Simulation summary

Al-terminated θ-CuAl2(110) / MnP-type NiSi(010) junction, stack given from the bottom upwards, 4:3 matched surface cells, coherency strain up to 2.5%, azimuthal misorientation 13° between successive crystals' close-packed rows
functional: r²SCAN
remark: this method missed its lab check; an idealized interface
work of adhesion of NiSi on CuAl<sub>2</sub>: 2.31 J/m2

fcc Cu(111) / bcc Mo(110) junction, most stable of 3 small samples, stacked bottom to top, 10:8 surface unit cells, max. strain 0.9%, 6° twist between close-packed directions, the two interfacial planes randomly intermixed (~50% of atoms exchanged)
functional: GGA-PBEsol
remark: the same calculation in r2SCAN missed its lab check; the mixing is imposed, and needn't be stable
work of adhesion per unit area for Mo atop Cu, including the energy of reversing the intermixing: 2.53 J/m2

coincidence interface of Mo(110) with Al-terminated α-Al2O3(0001), 11:4 lattice match, 7.1° rotation, strains of 2.4% and -3.9% in Al<sub>2</sub>O<sub>3</sub>
functional: GGA-PBEsol
remark: the same calculation in r2SCAN missed its lab check; an idealized interface; the partner is strained, as a thick film wouldn't be
work of adhesion, W<sub>ad</sub>: 1.62 J/m2
ideal work of separation, with no transfer of interfacial atoms between the faces: 2.32 J/m2

the hcp Ru(0001) / one sheet of 2H-MoS2 / hcp Ru(0001) junction, listed from the bottom up, matched at 4:3:4 surface cells, strained by up to 1%, each crystal's close-packed rows turned from the last one's by 30° then 30°, taking the sheet's zigzag rows
functional: rev-vdW-DF2
remark: the same calculation in r2SCAN missed its lab check; an idealized interface
work of adhesion (between the 2H-MoS2 and the upper Ru): 1.65 J/m²

bcc W(110) / one sheet of 2H-TaS2 / bcc W(110) junction, stacking order bottom→top, 11:8:11 surface-cell matching, strains up to 2%, each layer's close-packed direction rotated by 11°, then 11°, relative to the one beneath, sheet aligned by its zigzag rows
functional: r2SCAN+rVV10
remark: the same calculation in r2SCAN missed its lab check; an idealized interface
work of adhesion (between the 2H-TaS2 and the upper W): 2.02 J/m²

bcc Mo(110) / bcc W(110) junction, listed from the bottom up, strained by up to 0.3%, each crystal's close-packed rows turned from the last one's by 32°
functional: r²SCAN
remark: this method missed its lab check; an idealized interface
W<sub>ad</sub> of the Mo/W interface with Mo below: 5.32 J/m2

B1/fcc heterointerface with TaC(001) ∥ Ir(111), stack given from the bottom upwards, 10:15 matched surface cells, coherency strain up to 1.9%, azimuthal misorientation 4° between successive crystals' close-packed rows
functional: RPBE
remark: the same calculation in r2SCAN missed its lab check; an idealized interface
work of adhesion per unit area for iridium atop TaC: 2.29 J/m2

the Ta-terminated rock-salt TaN(111) / MnP-type NiSi(010) junction, listed from the bottom up, matched at 10:3 surface cells, strained by up to 1.7%, each crystal's close-packed rows turned from the last one's by 7°
functional: GGA-PBEsol
remark: the same calculation in r2SCAN missed its lab check; an idealized interface; a lower structure may exist
work of adhesion of NiSi on TaN: 4.48 J/m2

coincidence interface of C54 TiSi2(001) with Ru(0001), matched at 1:3 surface cells, rotated by 29.9°, Ru strained by 2% and 1.4%, with a the shortest axis and c the longest
functional: GGA-PBEsol
remark: the same calculation in r2SCAN missed its lab check; an idealized interface
work of adhesion, W<sub>ad</sub>: 5.19 J/m2

the coincidence interface of Rh(111) with Si-terminated 3C-SiC(111), matched at 4:3 surface cells, rotated by 30°, SiC strained by 0.7% and 0.7%
functional: r2SCAN+rVV10
remark: the same calculation in r2SCAN missed its lab check; an idealized interface; its electronic or magnetic state is unsure
work of adhesion, W<sub>ad</sub>: 4.98 J/m2

fcc Rh(111) / 4 atomic planes of Mo2N (fcc metal with ordered N in half of its octahedral holes)(001) / fcc Rh(111) junction, films in order from the bottom, supercell of 15/5/15 surface cells, strained ≤ 2.5% to match, close-packed rows of each film at 4° then 4° to those of the film below, lower and upper leads as twin variants
functional: GGA-PBEsol
remark: the same calculation in r2SCAN missed its lab check; an idealized interface
W<sub>a</sub> of the upper Rh/Mo<sub>2</sub>N interface: 3.72 J/m2

C54 TiSi2(001) / 4 atomic planes of bcc Mo(110) / C54 TiSi2(001) junction, in bottom-up order, commensurate supercell of 4:11:4 surface cells, at most 2.6% strain, close-packed directions of adjacent crystals misoriented by 13° then 13°, a shortest and c longest
functional: r²SCAN
remark: this method missed its lab check; an idealized interface
work of adhesion W<sub>ad</sub> between the Mo layer and the top TiSi<sub>2</sub> layer: 4.10 J/m2

coincidence interface of Cu(111) with N-terminated wurtzite AlN(000-1), 13:9 lattice match, 13.9° rotation, strains of -2.2% and -2.2% in AlN
functional: RPBE
remark: the same calculation in r2SCAN missed its lab check; an idealized interface; the clean interface may be only metastable
work of adhesion, W<sub>ad</sub>: 2.43 J/m2
ideal work of separation, with no transfer of interfacial atoms between the faces: 3.01 J/m2

bcc Ta(110) / L12 Al3Sc(111) junction, stack given from the bottom upwards, 23:6 matched surface cells, coherency strain up to 1.9%, azimuthal misorientation 9° between successive crystals' close-packed rows
functional: RPBE
remark: the same calculation in r2SCAN missed its lab check; an idealized interface
Ta/Al<sub>3</sub>Sc work of adhesion, Ta lower and Al<sub>3</sub>Sc upper: 2.72 J/m2

MnP-type NiSi(010) / 4 atomic planes of bcc Ta(110) / MnP-type NiSi(010) junction, bottom/middle/top, surface cell ratio 3:11:3, ε<sub>max</sub> = 1.1%, in-plane rotation of close-packed rows between adjacent crystals 7° (lower interface), 7° (upper interface)
functional: RPBE
remark: the same calculation in r2SCAN missed its lab check; an idealized interface; a lower structure may exist
work of adhesion W<sub>ad</sub> between the Ta layer and the top NiSi layer: 3.56 J/m2

W(110)/NbSi<sub>2</sub>(0001) contact (bcc W, C40 NbSi<sub>2</sub>), stack given from the bottom upwards, 11:4 matched surface cells, coherency strain up to 2.1%, azimuthal misorientation 11° between successive crystals' close-packed rows
functional: r²SCAN
remark: this method missed its lab check; an idealized interface
W/NbSi<sub>2</sub> work of adhesion, W lower and NbSi<sub>2</sub> upper: 4.47 J/m2

Ru(0001)/OsSi(110) junction between hcp Ru and CsCl-type OsSi, listed bottom to top, 15:8 surface-cell match, strain ≤ 1.2%, close-packed rows parallel
functional: GGA-PBEsol
remark: the same calculation in r2SCAN missed its lab check; an idealized interface
Ru/OsSi work of adhesion, Ru lower and OsSi upper: 4.61 J/m2

C11b MoSi2(110) / 1 atomic plane of rock-salt TiN(001) / C11b MoSi2(110) junction, bottom/middle/top, surface cell ratio 6:12:6, ε<sub>max</sub> = 2.5%, in-plane rotation of close-packed rows between adjacent crystals 3° (lower interface), 3° (upper interface)
functional: r²SCAN
remark: this method missed its lab check; an idealized interface; a layer is distorted or partly rebuilt
W<sub>a</sub>, TiN/overlying MoSi<sub>2</sub> interface: 1.82 J/m2

Cu(111) under a methylated silica monolayer that faces it with 4 Si–H groups per Si8O12 cell, mimicking a low-k dielectric surface
functional: RPA
remark: not checked against measurements; an idealized interface; sensitive to the k-points
work of adhesion, W<sub>ad</sub>: 0.092 J/m2

(111) fcc Ir/(0001) C40 NbSi<sub>2</sub> heterojunction, listed bottom to top, 3:1 surface-cell match, strain ≤ 0.9%, close-packed rows parallel
functional: RPBE
remark: the same calculation in r2SCAN missed its lab check; an idealized interface
Ir/NbSi<sub>2</sub> work of adhesion, Ir lower and NbSi<sub>2</sub> upper: 4.44 J/m2

bcc W(110) / 7 atomic planes of Ta-terminated rock-salt TaN(111) / fcc Cu(111) junction, bottom/middle/top, surface cell ratio 10:9:12, ε<sub>max</sub> = 4.1%, in-plane rotation of close-packed rows between adjacent crystals 0° (lower interface), 29° (upper interface)
functional: RPBE
remark: the same calculation in r2SCAN missed its lab check; an idealized interface; a lower structure may exist
work of adhesion W<sub>ad</sub> between the bottom W layer and the TaN: 5.71 J/m2
W<sub>a</sub> of the upper Cu/TaN interface: 3.20 J/m2

the FeB-type TiSi(010) / 4 atomic planes of hcp Ru(0001) / FeB-type TiSi(010) junction, listed from the bottom up, matched at 3:15:3 surface cells, strained by up to 2.1%, each crystal's close-packed rows turned from the last one's by 8° then 8°
functional: RPBE
remark: the same calculation in r2SCAN missed its lab check; an idealized interface; a lower structure may exist
work of adhesion W<sub>ad</sub> between the Ru layer and the top TiSi layer: 3.62 J/m2

the Si-terminated fluorite CoSi2(111) / MnP-type NiSi(010) junction, listed from the bottom up, matched at 9:4 surface cells, strained by up to 2.3%, each crystal's close-packed rows turned from the last one's by 14°
functional: RPBE
remark: the same calculation in r2SCAN missed its lab check; an idealized interface
work of adhesion of NiSi on CoSi<sub>2</sub>: 1.98 J/m2

fcc Ir(111)/HfN(001)/fcc Ir(111) junction with 4 atomic layers of rock-salt HfN, bottom/middle/top, surface cell ratio 5:3:5, ε<sub>max</sub> = 2.7%, in-plane rotation of close-packed rows between adjacent crystals 14° (lower interface), 14° (upper interface), leads co-oriented
functional: r²SCAN
remark: this method missed its lab check; an idealized interface
W<sub>a</sub> of the upper Ir/HfN interface: 3.58 J/m2